LAK on r²SCAN geometries gives Zn$_{2}$SnO$_{4}$ (P$_{4122}$) doped to 1.5×10²¹ cm⁻³ with Ce on the Zn sublattice (6.25% of sites) (neutral dopants periodically arranged on sites of symmetry 2 with 4-fold oxygen coordination, undoped lattice constants from r2SCAN, SOC omitted) (remark: the same calculation in HSE06 missed its lab check) a computed doped-minus-undoped band gap difference using the host-like band edges of 0.161 eV.
r²SCAN on HSE06 geometries gives a Ca dopant on a Si site (CaSi) in 4H-SiC (4H polytype, charge 0, spin 1, on the quasi-cubic site of Si, about Cs symmetry, nucleus: C with 4 Si at 1.87 to 1.90 Å, 2.78 Å from the atom with the most spin, mean of 2 alike) a site spin magnetisation (Voronoi-cell integration) of 0.052 electrons.
DD-r²SCAN + one-dimensional multiphonon theory with HSE06 coupling gives a N dopant on an O site (NO) in bixbyite In$_{2}$O$_{3}$ [Ia-3, cubic] (total spin moment of 1 μB in the +2 charge state and 0 μB in the +1 charge state) (remark: one charge is never the lowest (negative U); other routes probably dominate; such values missed their lab check badly, and real capture can be far faster) a σ$_{n}$ (direct multiphonon, 300 K, q = +2) of 2.6e-16 cm².
PBEsol (partly with r²SCAN force constants) + T-matrix predicts that a vacancy on Al's site in B3 AlAs (net charge -3 e) (remark: not checked against measurements; the defect's scattering is probably a little low; a charged defect's resonance can depend on the cell's size; the change in the bonds probably reaches beyond the atoms calculated; a lower structure may have been missed; this charge state may not be the stable one) has a first (lowest) phonon-scattering resonance frequency, from phase shifts, whether sharp or broad of 3.2 THz.
ωB97X-D3(BJ) predicts that the prereaction complex for the ligand exchange WHCl$_{4}$(g) + AlH$_{3}$(g) → WH$_{2}$Cl$_{3}$(g) + AlH$_{2}$Cl(g) (multiplicity: doublet) has a W–Cl distance (bond broken in the reaction) of 2.30 Å, a tungsten-chlorine bond order from Mayer analysis for the bond that the reaction breaks of 1.15, an Al–H distance (bond broken in the reaction) of 1.73 Å, an aluminum-hydrogen bond order from Mayer analysis for the bond that the reaction breaks of 0.38, a r_W–H (bond formed during the reaction) of 1.80 Å and a bond order (Mayer) of the W–H bond formed on going from reactants to products of 0.53.
harmonic transition-state theory on r²SCAN+rVV10//rev-vdW-DF2 predicts that the reaction Ru(CH2CHCH2)2(cod)* + O* → Ru(CH2CHCH2)2* + cyclo[CH(O)CH2CH2CHCHCH2CH2CH]* on Ru(0001) precovered with 7.5 O per nm² (1.59 nm² cell, cod: 1,5-cyclooctadiene) (remark: the same calculation in rev-vdW-DF2 missed its lab check on clean surfaces' barriers; only an estimate, as no saddle converged; may be too fast, as any rise to the separated fragments isn't counted) has a log10 of the forward rate constant in s⁻¹ at 200 °C, per site at unit coverages of -21.9, a log10 of the forward rate constant in s⁻¹ at 300 °C, per site at unit coverages of -15.5 and a log10 of the forward rate constant in s⁻¹ at 400 °C, per site at unit coverages of -11.0.
RPBE on rescaled rev-vdW-DF2 geometries gives outward diffusion of N at the Al/Ni-terminated NiAl(110) surface (the most weakly bound atom of an adsorbed layer of 5.7 N atoms/nm² (4 per cell), with the others left on the surface, from its most stable site up to 2.15 Å deep to that on the surface) (remark: not checked against measurements) an energy barrier for the entire pathway, neglecting zero-point vibrational energy of 0.98 eV.
hybrid DFT (HSE06) predicts that a C–Ta defect pair (CO–TaHf) in monoclinic HfO$_{2}$ (charge 0, spin 1/2, on the O site with 4 Hf at a mean 2.20 Å, about C1 symmetry, nucleus: O with 3 Hf at 2.13 to 2.29 Å and 1 Ta at 2.26 Å, 2.62 Å from the atom with the most spin) (remark: this charge is never the stable one) has a principal component of A(¹⁷O) with the smallest absolute value of -10.9 MHz, a ¹⁷O HFC principal value A$_{ii}$ (second largest in magnitude) of -11.2 MHz, an oxygen-17 hyperfine interaction tensor eigenvalue farthest from zero of -25.0 MHz and a core-polarization contribution to the ¹⁷O isotropic hyperfine coupling constant of 3.46 MHz.
RPBE gives ZnO [P6$_{3}$mc, hexagonal] (WZ, uniaxial strain ⊥ (0001), laterally clamped) (remark: not checked against measurements) a theoretical strength in uniaxial strain, taken at the first true-stress peak of 15.7 GPa and a nominal tensile strain at the stress maximum of 11.1 %.
RPBE on r²SCAN+rVV10 geometries predicts that a ferroelectric o-phase (Pca21) HfO$_{2}$ (111) layer between two grounded Ru (0001) contacts (6 cation planes thick, hcp Ru strained to fit the film, abrupt single-domain model, polarization counted from cubic fluorite, polarized from bottom to top, with one O vacancy just under cation plane 2 from the bottom (by its place in the cubic fluorite), on a site that is fourfold in the bulk, one per 45 Å², neutral cell) (remark: not checked against measurements; includes a local reversal of the film's polarization) has an E$_{f}$(vacancy) (vs. O$_{2}$ at 0 K, uncorrected) of 5.22 eV.
hybrid DFT (HSE06) gives Pt migration by the interstitial mechanism in MgO [Fm-3m] (path: the lowest for long-range travel, charge +2) (remark: not checked against measurements) a lowest eigenvalue of the saddle-point elastic dipole tensor relative to the orientation-averaged ground state (positive for lattice expansion) of -9.5 eV, an intermediate principal component of the activation elastic dipole, saddle point minus orientation-averaged ground state (positive if it expands the crystal) of 2.2 eV and a largest eigenvalue of ΔP$_{ij}$ = P$_{ij}$(saddle) − ⟨P$_{ij}$(ground state)⟩ averaged over orientations (positive for lattice expansion) of 4.4 eV.
TASK gives V_N near the HfO$_{2}$/GaN(0001) interface (interface 2: N-polar GaN(000-1) against HfO$_{2}$, site 6.2 Å into GaN with 4 Ga neighbours) (remark: one site in one model; a metastable level in HSE06; the same calculation in HSE06 missed its lab check) a Fermi level position above the GaN VBM where the stable charge state changes between +3 and +2 of 0.15 eV.
rev-vdW-DF2//r²SCAN+rVV10 predicts that the reaction O-AlMe2* + H2O → O-AlMe(OH)* + CH4 (co-reactant's ligand exchange; following O-H* + AlMe3 → O-AlMe2* + CH4; the grafted Al is bonded to one O and one OH of the surface) on a-Ta$_{2}$O$_{5}$ surface with an areal OH density of 4.7 × 10¹⁴ cm⁻² (lateral cell size 1.27 nm²) (remark: r2SCAN+rVV10 missed its lab check on barriers; a lower path may exist; one patch of a glass that a learned potential made) has an activation energy from the adsorbed state of 0.99 eV, a saddle-point energy relative to the reactant asymptote of 0.14 eV and a reverse activation energy from an intermediate of 1.74 eV.
DFT (r2SCAN) predicts that a V_N–2H complex near the Si$_{3}$N$_{4}$/Si(001) interface (3.7 Å into the a-Si$_{3}$N$_{4}$ from interface 1) (remark: one site in one model; shallow levels aren't counted; the passivant doesn't stay bonded at the defect; the defect moves or rebonds away from this site) has a thermodynamically stable charge state with the Fermi level at the Si valence band maximum of 1 e and a stable charge state at the Si CBM of -1 e.
DFT (r2SCAN) predicts that Pd2Si [P-62m] (Fe2P-type structure, in tension along [0001], other stresses relaxed) (remark: past the first instability in r2SCAN) has a d(Pd–Si) of the most stretched bond at tensile strain ε = 27.5% of 2.730 Å, a d(Pd–Si) of the most stretched bond at tensile strain ε = 30% of 2.762 Å, a d(Pd–Si) of the most stretched bond at tensile strain ε = 32.5% of 2.794 Å, a d(Pd–Si) of the most stretched bond at tensile strain ε = 35% of 2.828 Å, a d(Pd–Si) of the most stretched bond at tensile strain ε = 37.5% of 2.861 Å and a d(Pd–Si) of the most stretched bond at tensile strain ε = 40% of 2.896 Å.
hybrid DFT (HSE06) gives C on O's site in rutile SnO2 [P42/mnm] (net spin 1 μB at charge +3 and 0 μB at charge +2) (remark: it has rearranged away from the named sites; the same atoms are lower as another defect; one vibration describes it poorly; such barriers missed their lab check, and real ones can be far lower) a classical barrier to hole trapping by the defect in charge state +2, from configuration-coordinate curves of 0.03 eV.